Computed values

| crystal | space group | functional | shear modulus μ [GPa] | tensile modulus [GPa] |
|---|---|---|---|---|
| WTiC2 | R-3m | DFT-r2SCAN | 230 | 557 |